Simulation summary

compound; space group; system; functional; remark; result
ordered Hf₀.₅Zr₀.₅O₂; Pc, monoclinic; hydrogen–titanium defect pair (Hᵢ–Ti_Hf), polar orthorhombic phase, Hf and Zr in alternate (001) planes, charge -3, C1 symmetry, local vibrational mode: the highest of 3; RPBE at r2SCAN's lattice; -; harmonic wavenumber 1534 cm-1
cubic silver (Ag); Fm3̄m, cubic; nitrogen interstitial (Nᵢ), NH₃ and H₂ partial pressures of 1 bar each, compound formation neglected; r2SCAN; this method missed its lab check on heats of solution; "log10 of the solubility in N atoms per host atom (100 °C) -50.2; log10 of the solubility in N atoms per host atom (400 °C) -27.1; log10 of the solubility in N atoms per host atom (800 °C) -16.2"
a-InGaO (In:Ga = 3:1); -; "O atom (neighbours Ga at 1.93 Å (which has 4 O), In at 2.20 Å (5 O), In at 2.37 Å (5 O), In at 2.42 Å (6 O); 3.18 Å from the defect) at an O vacancy (charge 0; the missing O was bonded to 2 In and 2 Ga; nearest metals Ga at 1.7 Å, In at 2.3 Å, Ga at 2.4 Å, In at 2.5 Å and Ga at 3.5 Å), 1 eV broadening applied, energy calibrant: measured ZnO peak"; LAK with a full core hole on r2SCAN geometries; "such values missed their lab check; a learned potential made the glass; the structure isn't a minimum in HSE06; it may ionize in a larger cell"; "onset of the O K-edge absorption (where the cross-section reaches 0.25 Mb) 531.80 eV; centroid of the O K-edge absorption (over 528 to 548 eV) 537.91 eV; peak energy of the O K-edge absorption (1st of 2 peaks) 533.2 eV; peak energy of the O K-edge absorption (2nd of 2 peaks) 539.1 eV"
O_i near the a-HfO₂/a-In₂O₃ interface; -; site in a-HfO₂ at 3.1 Å from interface no. 1, coordinated by 3 Hf in the 0 state and by 3 Hf in the -2 state; HSE06; "one site in one model; the defect moves or rebonds away from this site; its depth differs with its charge"; "net spin moment (charge state -2) 0.00 μB; length of the O atom's shortest bond, to Hf (charge state -2) 2.068 Å; intrinsic atomic orbital (IAO) charge of the O atom (charge state -2) -0.79 e"
BN; P63/mmc; layered hexagonal structure, in tension along [2-1-10], other stresses relaxed; rev-vdW-DF2; "the same calculation in r2SCAN+rVV10 missed its lab check; in r2SCAN+rVV10 an instability sets in before the peak"; ideal tensile strength (first peak of the true stress) 112.1 GPa
pristine Si(001)(2×1); -; band of the bend of SiH bonded to three Si (2 modes per cell) at the reacting site after the step Ge2H6(g) → Ge2H5* + H* (at neighbouring atoms of two dimers in one row (bare Si and bare Si)), 2.4 nm² per periodic cell; PBEsol; "not checked against measurements; the product may have lower forms"; infrared intensity (per cell, field normal to the surface) 0.3 km/mol
a-SiO₂-coated a-InGaZnO₄ (model structure 2); -; "Si atom (bonded to 3 O at 1.63 to 1.65 Å and 1 Si at 2.37 Å; 1.4 Å from the defect's centre; 5.6 Å into the amorphous SiO2 from the interface) at an O vacancy (charge 0; 5.7 Å into the amorphous SiO2 from the interface) in a stack"; r2SCAN ΔSCF on HSE06 geometries; "atoms' shifts narrowly missed their lab check; one small model of the interface; the frozen core made Si's shifts 12% too large in test molecules"; core-level Si 2p binding-energy shift (relative to the mean line inside the amorphous SiO2 without the defect) -0.43 eV
penetration of atomic fluorine into the aluminum-terminated (100) surface of NiAl; -; 1.5 F atoms/nm², from the lowest-energy site within 2.15 Å below the surface to the lowest-energy site at a depth of 2.15–4.3 Å; BEEF-vdW on rescaled rev-vdW-DF2 geometries; not checked against measurements; overall barrier (without zero-point energy) 1.04 eV
W(110) + adatom; -; added W atom (originally bonded to 4 W) carrying 3 CO, 1.77 nm² slab cell; r2SCAN+rVV10; a state may be metastable; "Bader charge of the W atom 1.63 e; total Bader charge of the ligands -4.43 e; outward displacement of the W atom 0.47 Å; length of the W atom's shortest bond to the surface 2.71 Å; number of the W atom's remaining bonds to the surface 3"
α-cristobalite SiO₂(101) with a single-silanol density of 4.9 nm⁻²; -; "reaction O-In(NMe2)2* + H2O → O-In(NMe2)(OH)* + HNMe2 (co-reactant's ligand exchange; following O-H* + In(NMe2)3 → O-In(NMe2)2* + HNMe2; the grafted In is bonded to one O and one OH of the surface), A_cell = 1.63 nm²"; r2SCAN+rVV10; the starting surface has a lower form; "length of the new In-O bond in the product 2.01 Å; length of the new H-O bond in the product 0.99 Å"
amorphous In-Ga oxide (In:Ga = 1:5); -; "Ga atom (with a share of the trapped electrons; neighbours O at 1.96, 1.97, 2.00 and 2.05 Å; nearest metal Ga at 2.50 Å; 1.79 Å from the defect) at an O vacancy (charge 0; the missing O was bonded to 3 Ga; nearest metals Ga at 1.4 Å, Ga at 1.8 Å, Ga at 2.2 Å, Ga at 3.4 Å and Ga at 3.4 Å)"; HSE06 on r2SCAN geometries; "such values missed their lab check; a learned potential made the glass; the sign means little, as η is near 1"; "quadrupole coupling C_Q of ⁷¹Ga 11.7 MHz; field-gradient asymmetry η 0.83"
gaseous ZnEt2; -; name: diethylzinc (DEZ); binary-encounter-Bethe (BEB) theory on G0W0 levels//ωB97X-D3(BJ); not checked against measurements; "total electron-impact ionization cross section at 70 eV 15.6 Å²; total electron-impact ionization cross section at 100 eV 15.2 Å²; total electron-impact ionization cross section at 200 eV 12.4 Å²; total electron-impact ionization cross section at 500 eV 7.65 Å²; total electron-impact ionization cross section at 1000 eV 4.78 Å²"
a regular O atom (as a self-trapping site) near the interface of amorphous Al2O3 on amorphous InGaZn4O7; -; 1.8 Å into the amorphous Al2O3 from interface 1, at a site bonded to 2 Al; TASK; "one site in one model; shallow levels aren't counted"; stable charge across the gap of amorphous InGaZn4O7 0.00 e
bare Ru(0001); -; band of the symmetric C-H stretch of CH2 bonded to C and Ru (one mode per cell) at the reacting site after the step Pt(MeCp)Me3 → C9H15Pt* + H* (Pt(MeCp)Me3 dissociates at a C-H bond of the ring's methyl), 1.0 nm² cell; r2SCAN+rVV10; "not checked against measurements; the product may have lower forms"; infrared intensity (per cell, field normal to the surface) 1.7 km/mol
hydroxylated α-Al2O3(0001), with 15.3 bridging OH per nm²; -; intact adsorbed Ta(NtBu)(NMe2)3, coverage 0.73 per nm²; r2SCAN on r2SCAN+rVV10 geometries; -; shift of the vacuum level by the adsorbate (relative to the adsorbate-free surface) 0.22 eV
Si–N bond-breaking step in the wet etching of SiCN (modeled by the Si(CH₂SiH₃)(OH)₂-NHSiH₃ cluster) by aqueous HF with H₃PO₄; -; 1 M pre-complexed etchant, +3 explicit H2O, associative route; ωB97M-V/SMD//B3LYP-D4; "this method missed its lab check; ωB97M-V's Si-N barriers are far below those from measured etch rates"; "gas-phase electronic part of the Gibbs energy barrier at 25 °C 32.1 kJ/mol; continuum solvation part of the Gibbs energy barrier at 25 °C -64.3 kJ/mol; zero-point part of the Gibbs energy barrier at 25 °C 14.6 kJ/mol; thermal enthalpy part of the Gibbs energy barrier at 25 °C -4.5 kJ/mol; entropic (-TΔS) part of the Gibbs energy barrier at 25 °C 66.1 kJ/mol"
adsorbed Ni monomer on Ir(111) stretched biaxially by 3%; -; -; r2SCAN+rVV10; -; "distance to the nearest Ir atom (at its lowest site) 2.38 Å; height above the clean surface's outermost atom (at its lowest site) 1.60 Å; Bader charge (at its lowest site) 0.31 e; magnitude of its Hirshfeld spin moment (at its lowest site) 0.99 μB; energy in the hcp hollow less that in the fcc hollow -0.168 eV"
rock salt AlN with Ca on 4.17% of the cation sites and Sn on 4.17% of the cation sites; -; stress-free, one quasi-random Al44Ca2Sn2N48 cell; HSE06 on r2SCAN+rVV10 geometries; the same calculation in r2SCAN+rVV10 missed its lab check; energy relative to the wurtzite phase 338.3 meV per formula unit
a-InZnO (In:Zn = 5:1); -; "In atom (bonded to 5 O; to 6 O without the defect; 3.69 Å from the defect) at interstitial H (charge -1; as H on metal; nearest metals In at 1.7 Å, In at 1.8 Å, In at 2.7 Å, Zn at 3.4 Å and Zn at 3.6 Å)"; HSE06 on r2SCAN geometries; "such values missed their lab check, which had only other elements; a learned potential made the glass; usually not the lowest form at this charge"; quadrupole coupling C_Q of ¹¹⁵In 318 MHz
reaction Al(N(CH3)2)2(MeCp)* → Al(N(CH3)2)2* + (MeCp)* on Al-terminated D023-ZrAl3(110); -; -; harmonic transition-state theory on rev-vdW-DF2; this method missed its lab check on barriers; "log10 of the forward rate constant in s⁻¹ (200 °C) 7.9; log10 of the forward rate constant in s⁻¹ (300 °C) 8.7; log10 of the forward rate constant in s⁻¹ (400 °C) 9.3; log10 of the backward rate constant in s⁻¹ (300 °C, per site at unit coverages) 5.0; log10 of the reaction probability per collision from the gas (300 °C) 0.0"
cubic aluminum arsenide (AlAs); F4̄3m, cubic; fully relaxed (110)[001] shear deformation; PBEsol; -; "true shear stress (at 1.4% shear strain) 0.73 GPa; true shear stress (at 3.5% shear strain) 1.81 GPa; true shear stress (at 7% shear strain) 3.62 GPa; true shear stress (at 10.5% shear strain) 5.44 GPa; true shear stress (at 14% shear strain) 7.26 GPa; true shear stress (at 17.5% shear strain) 9.10 GPa"
gaseous SnMe(NMe2)2; -; name: bis(dimethylamido)(methyl)tin; G0W0@ωB97X-D3(BJ)//ωB97X-D3(BJ); not checked against measurements; "binding energy of occupied level 1 (counted from the highest, with levels of like energy grouped) 7.0 eV; binding energy of occupied level 2 (counted from the highest, with levels of like energy grouped) 7.7 eV; binding energy of occupied level 3 (counted from the highest, with levels of like energy grouped) 8.3 eV; binding energy of occupied level 4 (counted from the highest, with levels of like energy grouped) 8.4 eV; binding energy of occupied level 5 (counted from the highest, with levels of like energy grouped) 9.2 eV; binding energy of occupied level 6 (counted from the highest, with levels of like energy grouped) 10.3 eV"
complex of one oxygen vacancy and 2 hydrogen atoms near the a-Al₂O₃/a-SiO₂ interface; -; within non-crystalline SiO₂, 0.5 Å from interface no. 1; r2SCAN; "one site in one model; a lower state of another sort isn't counted; includes a wider rearrangement of the stack; not checked against measurements"; binding energy (positive if bound) relative to 2 free H atoms (charge +2 before and after) 6.68 eV
TiN(111), with a full layer of O in the places of the next N, and H on one O in three; -; reaction O-H* + WF6 → O-WF5* + HF (first ligand exchange), in-plane supercell area 0.93 nm²; RPBE//r2SCAN+rVV10; not checked against measurements; "adsorption energy before reaction (negative if bound) -0.23 eV; reaction energy (from the separated reactants to the separated products) 0.69 eV; reaction energy (from the separated reactants to the adsorbed products, before desorption) 0.54 eV; desorption energy of the gaseous product 0.14 eV"
the reaction Mo(NH3)Cl5* → Mo(HCl)(NH2)Cl4* on Mo/N-terminated β-Mo2N(001); -; -; r2SCAN+rVV10//rev-vdW-DF2; "this method puts whole depositions too far uphill; may include the slab's own magnetism"; reaction energy (each species adsorbed separately) 1.26 eV
wurtzite AlN; P63mc; Zr on Al's site next to interstitial H, charge -1, Cs symmetry, local vibrational mode: the 3rd highest of 3; HSE06 at r2SCAN's lattice; -; harmonic wavenumber 1225 cm-1
cubic trinickel silicide (Ni₃Si); Pm3̄m, cubic; vacancy-mediated migration of aluminum, substituting for Ni, as a complex with a vacant Ni site; RPBE on r2SCAN geometries; not checked against measurements; solute-vacancy binding energy (positive if they attract) 0.09 eV
Ru diffusion along the Σ11 [11̄0] symmetric tilt boundary with a (113) boundary plane in fcc Rh; -; -; RPBE; the same calculation in r2SCAN missed its lab check; migration barrier of the pair of substitutional Ru and a vacancy on Rh sites (along [1-10]) 0.99 eV
an O vacancy near the interface of HfO2 on GaN(0001); -; 3.7 Å into the amorphous HfO2 from interface 1, the Ga face, (0001), of GaN against HfO2, at a site bonded to 3 Hf; HSE06; "one site in one model; shallow levels aren't counted; includes a wider rearrangement of the stack; a lower structure may be missing"; stable charge across the gap of GaN 2 e
Al diffusion along the Σ5 (310)[001] symmetric tilt grain boundary in bcc Mo; -; -; r2SCAN; this method missed its lab check; "activation energy including any defect formation (along [001]) 2.76 eV; activation energy including any defect formation (along [1-30]) 2.76 eV; activation energy in the easiest direction minus the bulk's -1.68 eV; activation energy in the easiest direction minus the bulk's, plus the segregation energy -1.82 eV"
polar orthorhombic (Pca21) ZrO₂ with La on 6.25% of the cation sites and Ta on 6.25% of the cation sites; -; (001) film, +2% biaxial strain, Zr₂₈La₂Ta₂O₆₄ SQS cell, homogeneous polarization switching via the tetragonal phase; PBEsol; "not checked against measurements; the tetragonal structure is distorted"; "energy of the reversed state relative to the start, with the dopants left in place -6.5 meV per formula unit; spontaneous polarization (half the charge switched along c) 43.2 μC/cm²"
the aqueous cleavage of the Sn-O bond of Sn(OH)3-OGa(OH)2(H2O) (a cluster model of an oxide of In, Ga, Zn or Sn, such as IGZO or ITO) by HF with H3O⁺; -; 3 further explicit waters, etchant at 1 mol/L, its parts already together, a path on which the metal first binds the new group; r2SCAN-D4/SMD//B3LYP-D4; "this method missed its lab check; includes the metal's uptake of water; the metal may hold too few waters; forms with a further bridge, which can be much lower, were left out"; "Gibbs energy of the reactant complex relative to the separated reactants (25 °C) -115.4 kJ/mol; Gibbs energy of the first transition state relative to the separated reactants (Sn-F forms, 25 °C) -84.6 kJ/mol; Gibbs energy of the first intermediate relative to the separated reactants (with the bond whole and a new group other than water on the metal, 25 °C) -134.9 kJ/mol; Gibbs energy of the second transition state relative to the separated reactants (2 H transfers, 25 °C) -90.3 kJ/mol; Gibbs energy of the second intermediate relative to the separated reactants (with the bond whole and a new group other than water on the metal, 25 °C) -92.3 kJ/mol; Gibbs energy of the third transition state relative to the separated reactants (Sn-O breaks, 25 °C) -76.3 kJ/mol"